Simulation summary

DFT-r2SCAN run on Mn at the (11-23)[1-100] symmetric tilt grain boundary in hcp Ru, substituting for Ru 1.7 Å from the boundary plane, one solute atom per 0.83 nm² (remark: this method missed its lab check) finished: energy of the segregated solute minus that of the solute on a substitutional site in bulk Ru = -0.31 eV
DFT-r2SCAN run on Si at the coincidence interface of Ru(0001) with Ti-terminated TiN(111), one solute atom per 1.01 nm², matched at 16:13 surface cells, rotated by 13.9°, TiN strained by 0.3% and 0.3% (remark: not checked against measurements; an idealized interface, with no sites tried inside the TiN) finished: min E_seg vs. substitutional solute in bulk Ru (E_seg < 0: segregation favored) = -0.61 eV